At the HSE06 ΔSCF on r²SCAN+rVV10 geometries level, a Zr atom (in C7H11NZr; bonded to N and 5 C, and to 3 O of the surface) of the adsorbed product of the step O-H* + O-Zr(C5H5)(NMe2)2* → (O)2Zr(C5H5)(NMe2)* + HNMe2 (earlier: ZrCp(NMe2)3 binds at O-H and loses NMe2 as HNMe2) on hexagonal La$_2$O$_3$(0001) hydroxylated to 10.0 OH groups/nm² (adsorbed at a surface density of 0.83 × 10¹⁴ per cm²) (remark: its lab check passed, but had no case like this; one of several forms of this termination; the surface is metastable, as it has a lower form; its calibration, in a metal, may not carry over; the product may have lower forms; a little less sure, as it converged slowly; less sure for a transition metal in a compound) shows a Zr 3d5/2 BE (vs. E$_{vac}$ of the adsorbate-free surface, one-point calibration to experiment) of 184.15 eV. According to r²SCAN ΔSCF on r²SCAN+rVV10 geometries, a surface Zr atom (bonded to 6 O, and to C and F of the adsorbate; 1.3 Å below the adsorbate-free surface's top heavy atom) beside intact adsorbed hexafluorobutadiene on bare m-ZrO$_2$($\bar{1}$11) surface (adsorbed at a surface density of 0.75 × 10¹⁴ per cm²) (remark: its lab check passed, but had no case like this; its calibration, in a metal, may not carry over; at best metastable, as a reacted form is lower; less sure for a transition metal in a compound) has a Zr 3d5/2 BE (vs. E$_{vac}$ of the adsorbate-free surface, one-point calibration to experiment) of 186.44 eV. According to r²SCAN ΔSCF on r²SCAN+rVV10 geometries, a Zr atom (in C6H18N3Zr; bonded to 3 N, and to 4 O of the surface) of the adsorbed product of the step O-H* + Zr(NMe2)4 → O-Zr(NMe2)3* + HNMe2 on hydroxylated β-Ga$_2$O$_3$(010) at a terminal OH coverage of 5.8 nm⁻² and a bridging OH coverage of 5.8 nm⁻² (adsorbed at a surface density of 0.73 × 10¹⁴ per cm²) (remark: its lab check passed, but had no case like this; its calibration, in a metal, may not carry over; the product may have lower forms; less sure for a transition metal in a compound) has a Zr 3d5/2 BE (vs. E$_{vac}$ of the adsorbate-free surface, one-point calibration to experiment) of 185.66 eV. At the PBEsol ΔSCF on r²SCAN+rVV10 geometries level, a Zr atom (bonded to 4 N, and to 2 Al of the surface) of intact adsorbed Zr(NMe2)4 on adsorbate-free Al(111) (adsorbed at a surface density of 0.91 × 10¹⁴ per cm²) (remark: its lab check passed, but had no case like this; its calibration, in a metal, may not carry over; less sure for a transition metal in a compound) shows a Zr 3d5/2 core-level binding energy (CLBE, Fermi-level reference, aligned to one measured peak) of 180.19 eV. At the PBEsol ΔSCF on r²SCAN+rVV10 geometries level, a Zr atom (in a molecule with no bond to the surface; bonded to 4 N) of intact adsorbed Zr(NEtMe)4 on α-cristobalite SiO$_2$(101) with 4.9 Q³ silanols/nm² (adsorbed at a surface density of 0.61 × 10¹⁴ per cm²) (remark: its lab check passed, but had no case like this; its calibration, in a metal, may not carry over; at best metastable, as a reacted form is lower; less sure for a transition metal in a compound) shows a Zr 3d5/2 BE (vs. E$_{vac}$ of the adsorbate-free surface, one-point calibration to experiment) of 185.14 eV. According to PBEsol ΔSCF on r²SCAN+rVV10 geometries, a Zr atom (in C11H24N3Zr; bonded to 3 N and 2 C, and to 2 O of the surface) of reacted ZrCp(NMe2)3 (turned into C11H24N3Zr (with H from the slab, on Hf and O)) on hydroxylated monoclinic HfO$_2$(001) surface (7.6 bridging OH/nm²) (adsorbed at a surface density of 0.95 × 10¹⁴ per cm²) (remark: its lab check passed, but had no case like this; its calibration, in a metal, may not carry over; other products may be lower; less sure for a transition metal in a compound) has a Zr 3d5/2 BE (vs. E$_{vac}$ of the adsorbate-free surface, one-point calibration to experiment) of 185.66 eV.